cubic KSrIrWO$_6$ [F$\bar{4}$3m, no. 216] by PBEsol -> incompressibility 203 GPa
monoclinic BaSiO$_2$(CN$_2$) [Cm, no. 8] by PBE0 -> formation energy -1.73 eV atom⁻¹
Ba3NTe [Pm-3m] by r2SCAN+rVV10 -> mass density 5.69 g/cm³, E$_{compound}$ − E$_{competing}$ phases 128 meV per atom, cohesive energy per atom 3.91 eV atom⁻¹, DOS at E$_F$ 0.47 per eV per atom
hexagonal TaNbN$_2$ [P$\bar{6}$m2, no. 187] by phonons alone in PBEsol, at 300 K, with spin-orbit coupling -> intrinsic (phonon-limited) resistivity ρ$_e$-ph at T = 300 K with spin-orbit coupling (SOC) 42.09 μΩ-cm, electron MFP at 300 K, SOC included 19.4 nm
Tl4CaTe3 [I4/mcm] by HSE06 -> calculated direct band gap 0.97 eV
DyCu2Si2 [No. 139] by PBEsol -> ρ(300 K) 9.2 μΩ-cm
orthorhombic CuZnAsO$_4$ [Pnma, no. 62] by r2SCAN+U -> mass density 5.77 g/cm³
NbOBr2 [C2] by vdW-DF-cx -> magnetic moment 0.00 μB/atom
monoclinic Y$_3$SbTe$_6$ [C2/m, no. 12] by r2SCAN+rVV10 (remark: without LO-TO splitting) -> maximum zone-center phonon frequency (no LO-TO splitting) 187 1/cm
trigonal BaSrMg$_4$N$_4$ [P$\bar{3}$m1, no. 164] by HSE06 -> calculated direct band gap 2.18 eV
hexagonal Zn$_2$GaO$_2$N [P6$_3$mc, no. 186] by HSE06 -> calculated direct band gap 2.46 eV, calculated electronic band gap E$_g$ with SOC included 2.45 eV, mass density 5.82 g/cm³, E$_{compound}$ − E$_{competing}$ phases 4 meV per atom
TiNiSb [P63mc] by r2SCAN+rVV10 -> formation energy -0.55 eV atom⁻¹
orthorhombic Rb$_3$ReO$_5$ [P2$_1$2$_1$2$_1$, no. 19] by r2SCAN0 -> formation energy -1.85 eV atom⁻¹
orthorhombic Li$_3$Zr$_3$Se$_4$S$_2$ [Fddd, no. 70] by r2SCAN, for the best-conducting or the mean polarisation (remark: above a zero of ε1 at 1.63 eV that is too damped to count) -> lowest plasmon energy ħω_p (highest-conductivity or averaged polarization) 19.05 eV
Dy6TmS8 [Fm-3m] by r2SCAN -> electrical resistivity due to phonon scattering at 300 K in the direction of highest conductivity, calculated with r²SCAN 29.16 μΩ-cm
hexagonal BeWN$_2$ [P6$_3$mc, no. 186] by r2SCAN+rVV10 -> volume 8.8 Å^3/atom
Bi4As4O11S [P1], (010) surface by r2SCAN+D4 -> surface energy 0.32 J m⁻²
ZrTaN3 [R-3] by HSE06+D3 -> volume 11.8 Å^3/atom
monoclinic Zn$_2$HfTiN$_4$ [Cc, no. 9] by PBEsol -> volume 11.2 Å^3/atom
rhombohedral LiZr$_2$Rh$_2$CuPbSn [R3m, no. 160], temperature: 600, bands: hse06, carriers: holes, doping: 19 by strained cells' levels (r2SCAN, without spin-orbit coupling) -> hole deformation potential 1.3 eV
tetragonal AcC$_2$ [I4/mmm, no. 139] by r2SCAN -> orientationally averaged coefficient of linear thermal expansion α$_L$ at 300 K from fully quasiharmonic r²SCAN calculations 9.9 ×10⁻⁶ K⁻¹, r²SCAN fraction of the positive part of CTE(300 K) compensated by modes with γ$_i$ < 0 1 %, isochoric thermal pressure coefficient γ$_V$ over the range 300 to 1000 K from r²SCAN 2.60 MPa/K
monoclinic BaY$_4$Ge$_3$Si$_2$O$_{17}$ [P2$_1$/m, no. 11] by HSE06 -> calculated direct band gap 5.80 eV, mass density 4.57 g/cm³, E$_{compound}$ − E$_{competing}$ phases 2 meV per atom
LiMnIr6 [Pmmm] by r2SCAN -> incompressibility 275 GPa
ScMgB4 [P6/mmm], spin-orbit: if heavy by r2SCAN -> phonon-limited resistivity at 300 K along the most conductive direction (r2SCAN, with any spin-orbit correction) 9.44 μΩ-cm, resistivity along the most resistive direction divided by that along the least resistive (r²SCAN, any spin-orbit correction included) 1.71, phonon-limited electrical resistivity at 77 K from the Ziman formula 0.36 μΩ-cm, temperature coefficient of the phonon-limited resistivity at 300 K (r2SCAN, with any spin-orbit correction) 0.551 % per K, Drude relaxation time at 300 K (r2SCAN, with any spin-orbit correction) 20.2 fs, r²SCAN intraband plasma frequency with spin-orbit coupling correction, if any 4.71 eV